Calculated properties

Formula & Space group & Case & lab value & Theory & Remark & Result \\
\hline
LaRh$_{3}$B$_{2}$ & P6/mmm & - & - & DFT (PBE) & - & density of states within about 0.4 eV of the Fermi level 0.454 states/eV per atom \\
2H-BaMnO3 & P63/mmc & (11-20) surface, 11.5 Å film & - & DFT (PBEsol) & not the ground state & largest spin moment on one atom 2.621 μB \\
Hf$_{2}$TiVO$_{8}$ & P1 & neutral Va$_\text{O}$ (next to 2 Hf and 1 V), 36-atom cell & - & r2SCAN meta-GGA & - & calculated widest gap near the Fermi level 1.932 eV; calculated gap between filled and empty levels 0.452 eV \\
CrCdSTe(11$\bar{2}$0) surface & P3m1 & 3.8 Å film & - & DFT (PBEsol) & - & surface energy 0.23 J/m2 \\
NaAgClBr(11$\bar{2}$0) surface & R3m & 8.3 Å film & - & HSE06 hybrid DFT & - & electron affinity 2.90 eV \\
BaI$_{2}$ & P31m & neutral Vac$_\text{Ba}$ (site 2 of 2), 27-atom cell, Ba-rich & - & DFT (PBE) & doubtful & defect formation energy 6.64 eV \\
rutile GeO$_{2}$(100) surface & - & 11.1 Å film & - & r2SCAN meta-GGA & - & electron affinity 6.13 eV \\
GaAl5AsP5 & Pmm2 & neutral P-on-Al antisite (next to 1 As and 3 P), 24-atom cell & - & HSE06 hybrid DFT & doubtful & net spin moment of the cell 0.000 μB \\
Hf$_{3}$Sb(0001) surface & P6$_{3}$/mmc & 7.7 Å film & - & DFT (PBE) & - & density of states within about 0.2 eV of the Fermi level 1.092 states/eV per atom \\
3R-WS$_{2}$ & R3m & - & optical gap 2.07 eV (3R) & HSE06 hybrid DFT & - & calculated band gap 1.47 eV \\
HfTiS$_{3}$Se & P3m1 & neutral Vac$_\text{S}$ (site 2 of 3), 24-atom cell & - & PBE+D3(BJ) & doubtful: the moment doesn't fit the electron count, so bands are partly filled on this k-mesh & net spin moment of the cell 1.067 μB; largest spin moment on one atom 0.132 μB \\
Pt$_{2}$Ni & - & film, in (0001) orientation,, about 13 Å thick ({111} on the underlying cubic axes), with Rh for the outermost Pt & - & DFT (PBEsol) & doubtful & net moment 0.66 μB/atom \\